First-principles data

At the r²SCAN+rVV10 level, a free-standing (111) film of 5 cation layers cut from polar orthorhombic (Pca21) ZrO2 (polar axis c, with 2 H2O taken up on each face and 1 × (H⁺ taken off on the positive face and H⁺ added on the negative face) per 46 Å² cell) (remark: not checked against measurements) shows a surface energy per unit area (mean of both faces, relative to the crystal and free H2O at 0 K) of 0.43 J/m², a relative energy (references: bulk monoclinic P21/c and free H2O, 0 K) of 158.4 meV per cation, an energy of the parent bulk crystal relative to the bulk monoclinic (P21/c) phase of 34.8 meV per cation and a H2O adsorption energy per cell relative to the bare film (negative = favorable) of -6.603 eV.